DFT results

compound  space group  system  method  remark  minimum segregation energy over sites in the planar fault, for the side of the polar fault on which the defect has the lower energy, negative if bound to the fault [eV]
gallium antimonide (GaSb)  F$\bar{4}$3m  copper interstitial at a coherent twin boundary (CTB) lying on (111), a rotation twin, charge +1  PBEsol on r²SCAN geometries  not checked against measurements  -0.059